First-principles data

amorphous Al2O3 with 7.2 OH per nm², reaction acetone → acetone* (bound by its C and its O), 1.11 nm² cell; HSE06-D3(BJ)//r2SCAN+rVV10 (remark: r2SCAN+rVV10 missed its lab check on barriers; a lower path may exist; one patch of a glass that a learned potential made; the slab has a lower form); ΔE‡ relative to the separated reactants 0.05 eV
Cu in place of one Ru atom 2.1 Å below the Al/Ru-terminated RuAl(110) surface; rev-vdW-DF2 (remark: this method missed its lab check on pure metals); ΔE_sub (Cu from Cu(s), Ru to Ru(s)) 0.14 eV; E_segr from a like site at 4.2 Å depth to this site (negative if exothermic) -0.19 eV